Simulation summary

Q: What does HSE06 give for a neutral Pt-on-Cu antisite in CuPt3Ca2 [R-3m, No. 166] (24 atoms/cell)?
A: The density of states within about 0.4 eV of the Fermi energy is 0.416 states/eV per atom.

Q: What does TM give for Au incorporated on the Ni sublattice (site 2 of 2) in Al4Ni3Co [Pmmm, No. 47] (1/12 substitution) (remark: doubtful: the cells may be in different spin or electronic states, so their differences needn't come from the stated change)?
A: The density of states within about 0.4 eV of the Fermi energy is 0.483 states/eV per atom and the net magnetic moment of the simulation cell (spin only) is 1.725 μ_B.

Q: What does r²SCAN give for Fe incorporated on the Mn sublattice in Co8Mn3Si5 [Pm-3m, No. 221] (1/6 substitution)?
A: The density of states within about 0.4 eV of the Fermi energy is 0.210 states/eV per atom, the spin polarization P close to the Fermi level is 91.37 %, the net magnetic moment of the simulation cell (spin only) is 35 μ_B and the maximum local spin moment is 3.316 μ_B.

Task: estimate the vdW-DF-cx result for a neutral Si vacancy in Co2CaSiP [I4mm, No. 107] (25 atoms/cell).
Answer: density of states within about 0.4 eV of the Fermi energy 0.610 states/eV per atom

Task: estimate the PBEsol result for Nb incorporated on the Zr sublattice (11-fold site) in Bi2AuZr6 [P31m, No. 157] (1/18 substitution).
Answer: density of states within about 0.4 eV of the Fermi energy 0.720 states/eV per atom

Q: What does HSE06 give for Rh incorporated on the Co sublattice in SnCoLa5 [P4/mmm, No. 123] (1/4 substitution)?
A: The density of states within about 0.4 eV of the Fermi energy is 0.912 states/eV per atom.

Q: What does r²SCAN give for A15 V3Au [Pm-3n]?
A: The density of states within about 0.4 eV of the Fermi energy is 1.333 states/eV per atom.

Task: estimate the LDA result for Rh3IrY2Ge4 [C222, No. 21].
Answer: density of states within about 0.4 eV of the Fermi energy 0.485 states/eV per atom

Task: estimate the TASK result for Mo6V3Nb3Si4 [P1, No. 1].
Answer: density of states within about 0.4 eV of the Fermi energy 0.423 states/eV per atom

Task: estimate the r2SCAN+SOC result for a neutral Au vacancy in AuPd2Se3 [P-3m1, No. 164] (36 atoms/cell).
Answer: density of states within about 0.4 eV of the Fermi energy 0.391 states/eV per atom

Task: estimate the LDA result for Ga3Sc9O2 [P-3m1, No. 164].
Answer: density of states within about 0.4 eV of the Fermi energy 0.846 states/eV per atom

Q: What does mBEEF give for MgScNi [P31m]?
A: The density of states within about 0.4 eV of the Fermi energy is 0.797 states/eV per atom.

Task: estimate the HSE06 result for a neutral Rh vacancy in Cu2RhBa [R3m, No. 160] (32 atoms/cell) (remark: doubtful: the average over energy may be far from the value at the Fermi level itself, and can even change the other way).
Answer: density of states within about 0.4 eV of the Fermi energy 0.387 states/eV per atom

Task: estimate the PBEsol result for Li substituting for Zn in Y2Co2Zn [P4/mbm] (1 in 6).
Answer: density of states within about 0.4 eV of the Fermi energy 0.928 states/eV per atom, spin polarization P close to the Fermi level -5.99 %, net magnetic moment of the simulation cell (spin only) 1.351 μ_B and maximum local spin moment 0.309 μ_B

Task: estimate the HSE06 result for Ti2MoAl5 [P4/mmm].
Answer: density of states within about 0.4 eV of the Fermi energy 0.383 states/eV per atom

Task: estimate the PBEsol result for a neutral As vacancy in Pd8As2P [P-1] (33-atom cell).
Answer: density of states within about 0.4 eV of the Fermi energy 0.430 states/eV per atom

Q: What does MS-PBEl give for a neutral Pd vacancy in CuPdHf4 [P4/mmm, No. 123] (54 atoms/cell)?
A: The density of states within about 0.4 eV of the Fermi energy is 0.652 states/eV per atom.

Task: estimate the r2SCAN+rVV10 result for As incorporated on the Al sublattice in gamma AlTi (1/16 substitution).
Answer: density of states within about 0.4 eV of the Fermi energy 0.750 states/eV per atom

Task: estimate the optB88-vdW result for a neutral Pt-on-Ga antisite (5-fold site) in Ga3Cu4PtY2 [P-4m2, No. 115] (30 atoms/cell).
Answer: density of states within about 0.4 eV of the Fermi energy 0.515 states/eV per atom

Q: What does vdW-DF2 give for Sb substituting for Te in HfTaSe3Te [P3m1] (1 in 4)?
A: The density of states within about 0.4 eV of the Fermi energy is 0.381 states/eV per atom.

Q: What does mBEEF give for AlV3Nb2 [R-3m, No. 166]?
A: The density of states within about 0.4 eV of the Fermi energy is 1.053 states/eV per atom.

Task: estimate the r2SCAN+SOC result for Hf incorporated on the W sublattice in WTa2N3 [P3, No. 143] (1/6 substitution).
Answer: density of states within about 0.4 eV of the Fermi energy 0.299 states/eV per atom

Task: estimate the AM05 result for Na incorporated on the Ti sublattice in rock-salt TiN (1/27 substitution).
Answer: density of states within about 0.4 eV of the Fermi energy 0.390 states/eV per atom

Task: estimate the revTPSS result for YbRu2Si2 [I4/mmm].
Answer: density of states within about 0.4 eV of the Fermi energy 0.423 states/eV per atom

Q: What does PBEsol give for Cr2YSrO8 [I-4m2, No. 119]?
A: The density of states within about 0.4 eV of the Fermi energy is 0.466 states/eV per atom, the spin polarization P close to the Fermi level is 57.18 % and the maximum local spin moment is 0.347 μ_B.

Q: What does vdW-DF-C09 give for Ga2PdCaSi [C2, No. 5]?
A: The density of states within about 0.4 eV of the Fermi energy is 0.309 states/eV per atom.

Q: What does rVV10 give for As incorporated on the S sublattice in Zr3SSe4Te [P3m1, No. 156] (1/4 substitution) (remark: doubtful: the average over energy may be far from the value at the Fermi level itself, and can even change the other way)?
A: The density of states within about 0.4 eV of the Fermi energy is 0.190 states/eV per atom.

Q: What does HISS give for AlB2-type YSi2?
A: The density of states within about 0.4 eV of the Fermi energy is 0.461 states/eV per atom.

Task: estimate the AM05 result for SnInNi2 [Pmm2, No. 25].
Answer: density of states within about 0.4 eV of the Fermi energy 0.515 states/eV per atom

Q: What does HSE06 give for ZnRhHf4 [P4/mmm, No. 123]?
A: The density of states within about 0.4 eV of the Fermi energy is 0.469 states/eV per atom.

Q: What does PBEsol give for a neutral Pt-on-Cu antisite (site 1 of 3) in Cu3Pt5 [P1, No. 1] (24 atoms/cell)?
A: The density of states within about 0.4 eV of the Fermi energy is 0.946 states/eV per atom.

Task: estimate the PBEsol result for a neutral Si vacancy (next to 6 Cu and 3 Mg) in CuMgSi [P31m, No. 157] (27 atoms/cell).
Answer: density of states within about 0.4 eV of the Fermi energy 0.358 states/eV per atom